DFT results

Crystal & Space group & Method & Zr 4d contribution to N(EF) in states per eV per Zr atom & Ti 3d contribution to N(EF) in states per eV per Ti atom & C 2p contribution to N(EF) in states per eV per C atom & Se 4p contribution to N(EF) in states per eV per Se atom \\
\hline
TiZrCSe & P-3m1 & DFT-r2SCAN & 0.23 & 0.44 & 0.025 & 0.028 \\